Calculated properties

Task: estimate the r2SCAN meta-GGA result for Ca2SSe (P4/mmm) (-0.75% equibiaxial strain in (001)).
Answer: lattice constant a 4.090 Å, lattice constant c 5.843 Å, density 3.248 g/cm³, mean distance to the nearest neighbour 2.892 Å, shortest distance from Ca to its first shell of neighbours 2.892 Å and longest distance from Ca to its first shell of neighbours 2.921 Å

Task: estimate the r2SCAN meta-GGA result for Ge3Si2C (I-4m2) (-1% equibiaxial strain in (001)).
Answer: lattice constant a 3.660 Å, lattice constant c 15.92 Å, density 4.455 g/cm³, mean distance to the nearest neighbour 2.228 Å, shortest distance from C to its first shell of neighbours 2.124 Å and longest distance from C to its first shell of neighbours 2.124 Å

Q: What does r2SCAN meta-GGA give for CuNi2Co (P4/mmm)?
A: The lattice constant a is 2.483 Å, the lattice constant c is 6.984 Å, the density is 9.251 g/cm³, the mean distance to the nearest neighbour is 2.454 Å and the mean distance from Co to its 12 nearest neighbours is 2.457 Å.

Task: estimate the HSE06 hybrid DFT result for In2Ba3As3P (C2) (at a pressure of 2 GPa).
Answer: lattice constant a 14.15 Å, lattice constant b 10.97 Å, lattice constant c 7.073 Å, density 5.430 g/cm³, mean distance to the nearest neighbour 2.792 Å and shortest distance from In to its first shell of neighbours 2.559 Å

Task: estimate the r2SCAN meta-GGA result for HgZnSSe (P3m1).
Answer: lattice constant a 4.043 Å, lattice constant c 6.834 Å, density 6.471 g/cm³, mean distance to the nearest neighbour 2.453 Å, shortest distance from Hg to its first shell of neighbours 2.519 Å and longest distance from Hg to its first shell of neighbours 2.630 Å

Q: What does HSE06 hybrid DFT give for Y2C3N6 (C2/m) (-4.5% equibiaxial strain in (001))?
A: The lattice constant a is 13.65 Å, the lattice constant b is 3.621 Å, the lattice constant c is 5.278 Å, the density is 3.803 g/cm³, the mean distance to the nearest neighbour is 1.417 Å and the shortest distance from C to its first shell of neighbours is 1.196 Å.

Q: What does rev-vdW-DF2 give for 3R-WS2 (at a pressure of 6 GPa)?
A: The lattice constant a is 3.133 Å, the lattice constant c is 17.40 Å, the density is 8.352 g/cm³, the mean distance to the nearest neighbour is 2.400 Å, the shortest distance from W to its first shell of neighbours is 2.399 Å and the longest distance from W to its first shell of neighbours is 2.401 Å.
Measurements on WS2 (3R, R3m) at ambient pressure find a density of 7.73 g/cm³. Measurements on WS2 (rhombohedral, R3m) at ambient pressure find a = 3.162, c = 18.5 Å.

Q: What does HSE06 hybrid DFT give for Sc2SiO5 (Cmc21)?
A: The lattice constant a is 14.19 Å, the lattice constant b is 4.991 Å, the lattice constant c is 5.187 Å, the density is 3.580 g/cm³ and the mean distance to the nearest neighbour is 1.819 Å.
When Sc2SiO5 (monoclinic C2/c) is measured, the density is 3.52 g/cm³ (single crystal).

Task: estimate the r2SCAN meta-GGA result for rhombohedral Ca3SiO5 (R3m) (-0.5% uniaxial strain along [0001]).
Answer: lattice constant a 7.126 Å, lattice constant c 25.02 Å, density 3.101 g/cm³, mean distance to the nearest neighbour 1.951 Å, shortest distance from Si to its first shell of neighbours 1.617 Å and longest distance from Si to its first shell of neighbours 1.656 Å
Experiment gives unstrained Ca3SiO5 (R, R3m) a = 7.057, c = 24.974 Å (single crystal, stabilized with Sr, single-crystal X-ray diffraction). Experiment gives unstrained Ca3SiO5 (hatrurite, R3m) a density of 3.02 g/cm³.

Q: What does r2SCAN meta-GGA give for Ga2NbTi3N2 (P3m1)?
A: The lattice constant a is 3.010 Å, the lattice constant c is 13.43 Å, the density is 6.365 g/cm³ and the mean distance to the nearest neighbour is 2.261 Å.

Task: estimate the r2SCAN meta-GGA result for Ac2O2Se (P-3m1).
Answer: lattice constant a 4.243 Å, lattice constant c 7.423 Å, density 8.106 g/cm³, mean distance to the nearest neighbour 2.646 Å and mean distance from Ac to its 4 nearest neighbours 2.528 Å

Q: What does r2SCAN meta-GGA give for SiC (P42/mnm) (-1.6% equibiaxial strain in (001))?
A: The lattice constant a is 5.203 Å, the lattice constant c is 3.092 Å, the density is 3.182 g/cm³, the mean distance to the nearest neighbour is 1.848 Å, the shortest distance from Si to its first shell of neighbours is 1.848 Å and the longest distance from Si to its first shell of neighbours is 1.886 Å.
When unstrained SiC (hexagonal, P63mc) is measured, the density is 3211 kg/m³ (298 K).

Task: estimate the r2SCAN meta-GGA result for SnSi3 (P3m1).
Answer: lattice constant a 4.025 Å, lattice constant c 6.687 Å, density 3.592 g/cm³, mean distance to the nearest neighbour 2.421 Å, shortest distance from Sn to its first shell of neighbours 2.527 Å and longest distance from Sn to its first shell of neighbours 2.606 Å

Task: estimate the r2SCAN meta-GGA result for NiYP2 (I-4m2).
Answer: lattice constant a 3.809 Å, lattice constant c 9.137 Å, density 5.251 g/cm³ and mean distance to the nearest neighbour 2.396 Å

Q: What does r2SCAN meta-GGA give for ThCa2S4 (Cmmm)?
A: The lattice constant a is 8.029 Å, the lattice constant b is 11.59 Å, the lattice constant c is 4.140 Å, the density is 3.797 g/cm³ and the mean distance to the nearest neighbour is 2.812 Å.

Q: What does HSE06 hybrid DFT give for CsAuMgTe2 (Cmme) (+1.5% biaxial strain in the (010) plane)?
A: The lattice constant a is 7.100 Å, the lattice constant b is 15.27 Å, the lattice constant c is 6.945 Å, the density is 5.375 g/cm³, the mean distance to the nearest neighbour is 2.930 Å and the shortest distance from Te to its first shell of neighbours is 2.597 Å.

Q: What does r2SCAN meta-GGA give for AlInSb2 (R3m) (-1.5% equibiaxial strain in (0001))?
A: The lattice constant a is 4.434 Å, the lattice constant c is 22.25 Å, the density is 5.068 g/cm³, the mean distance to the nearest neighbour is 2.701 Å, the shortest distance from Sb to its first shell of neighbours is 2.666 Å and the longest distance from Sb to its first shell of neighbours is 2.830 Å.

Q: What does r2SCAN meta-GGA give for Mg2Si (Fm-3m) (-1% biaxial strain in the (111) plane)?
A: The lattice constant a is 6.294 Å, the density is 2.043 g/cm³, the mean distance to the nearest neighbour is 2.718 Å, the shortest distance from Si to its first shell of neighbours is 2.718 Å, the longest distance from Si to its first shell of neighbours is 2.747 Å and the strain normal to the (111) plane is 0.401 %.
In experiments on unstrained Mg2Si (CaF2 type, Fm-3m), a = 6.351 Å (300 K). In experiments on unstrained Mg2Si (Fm-3m), the density is 1.94 g/cm³ (300 K).

Task: estimate the r2SCAN meta-GGA result for LaCu2Zn2 (I4/mmm) (+3% biaxial strain in the (110) plane).
Answer: lattice constant a 4.085 Å, lattice constant c 10.99 Å, density 7.204 g/cm³, mean distance to the nearest neighbour 2.629 Å, shortest distance from Zn to its first shell of neighbours 2.524 Å and longest distance from Zn to its first shell of neighbours 2.524 Å

Task: estimate the r2SCAN meta-GGA result for IrPTe (Pmn21).
Answer: lattice constant a 3.852 Å, lattice constant b 4.947 Å, lattice constant c 6.070 Å, density 10.07 g/cm³ and mean distance to the nearest neighbour 2.443 Å

Q: What does r2SCAN meta-GGA give for GaNb2C (R3m)?
A: The lattice constant a is 3.114 Å, the lattice constant c is 20.58 Å, the density is 7.712 g/cm³, the mean distance to the nearest neighbour is 2.343 Å and the shortest distance from Ga to another atom is 2.817 Å.
Measurements on GaNb2C (P63/mmc) find a density of 7.73 g/cm³ (theoretical density from lattice parameters).

Q: What does r2SCAN meta-GGA give for chalcopyrite TlCuTe2 (-0.5% equibiaxial strain in (001))?
A: The lattice constant a is 6.275 Å, the lattice constant c is 12.73 Å, the density is 6.930 g/cm³, the mean distance to the nearest neighbour is 2.657 Å, the shortest distance from Te to its first shell of neighbours is 2.573 Å and the longest distance from Te to its first shell of neighbours is 2.573 Å.

Task: estimate the HSE06 hybrid DFT result for SrPb3O4 (I4mm).
Answer: lattice constant a 5.779 Å, lattice constant c 10.38 Å, density 7.409 g/cm³ and mean distance to the nearest neighbour 2.309 Å

Task: estimate the HSE06 hybrid DFT result for Sc2Se3 (Pnma) (+4.5% biaxial strain in the (001) plane).
Answer: lattice constant a 11.02 Å, lattice constant b 3.942 Å, lattice constant c 10.17 Å, density 4.910 g/cm³, mean distance to the nearest neighbour 2.749 Å and shortest distance from Se to its first shell of neighbours 2.711 Å
Experiment gives unstrained Sc2Se3 (Sc2S3 type, orthorhombic, Fddd) a density of 4.55 g/cm³ (298 K).

Task: estimate the HSE06 hybrid DFT result for Rb2VCl3F (Immm) (+2.4% uniaxial strain along [001]) (remark: not the ground state).
Answer: lattice constant a 4.215 Å, lattice constant b 5.091 Å, lattice constant c 17.10 Å, density 3.143 g/cm³, mean distance to the nearest neighbour 2.626 Å and shortest distance from F to its first shell of neighbours 2.107 Å

Task: estimate the DFT (PBEsol) result for AgPt2B (P-3m1).
Answer: lattice constant a 3.194 Å, lattice constant c 6.394 Å, density 14.96 g/cm³ and mean distance to the nearest neighbour 2.307 Å

Q: What does r2SCAN meta-GGA give for NiCo4 (Immm) (+1.2% equibiaxial strain in (100))?
A: The lattice constant a is 2.451 Å, the lattice constant b is 3.548 Å, the lattice constant c is 12.54 Å, the density is 8.968 g/cm³, the mean distance to the nearest neighbour is 2.451 Å and the shortest distance from Ni to its first shell of neighbours is 2.451 Å.

Task: estimate the r2SCAN meta-GGA result for PtPdAg4 (Pmmm).
Answer: lattice constant a 2.833 Å, lattice constant b 4.079 Å, lattice constant c 8.524 Å, density 12.36 g/cm³ and mean distance to the nearest neighbour 2.820 Å

Task: estimate the r2SCAN meta-GGA result for La6AsP3Se2 (C2).
Answer: lattice constant a 7.464 Å, lattice constant b 12.97 Å, lattice constant c 7.461 Å, density 5.655 g/cm³, mean distance to the nearest neighbour 3.004 Å and β of the conventional cell 109.5 °

Q: What does r2SCAN meta-GGA give for C16 NiZr2?
A: The lattice constant a is 6.473 Å, the lattice constant c is 5.239 Å, the density is 7.296 g/cm³, the mean distance to the nearest neighbour is 2.707 Å, the shortest distance from Zr to its first shell of neighbours is 2.751 Å and the longest distance from Zr to its first shell of neighbours is 3.422 Å.
As measured, NiZr2 (I4/mcm) has a = 6.425, c = 5.299 Å (tetragonal, X-ray diffraction) and a density of 7.234 g/cm³ (single crystal, 293 K).

Q: What does r2SCAN meta-GGA give for monoclinic Cu2GeS3 (Cc) (+1% equibiaxial strain in (010))?
A: The lattice constant a is 6.487 Å, the lattice constant b is 11.13 Å, the lattice constant c is 6.508 Å, the density is 4.424 g/cm³, the mean distance to the nearest neighbour is 2.255 Å and the shortest distance from S to its first shell of neighbours is 2.215 Å.
As measured, Cu2GeS3 (Cc) has a = 5.3 Å (on the paper's own axes). As measured, unstrained Cu2GeS3 (Cc) has a density of 4.36 g/cm³.

Q: What does r2SCAN meta-GGA give for CaCdZn2S4 (Amm2) (+0.75% uniaxial strain along [100])?
A: The lattice constant a is 4.033 Å, the lattice constant b is 7.977 Å, the lattice constant c is 11.73 Å, the density is 3.621 g/cm³, the mean distance to the nearest neighbour is 2.418 Å and the shortest distance from Zn to its first shell of neighbours is 2.332 Å.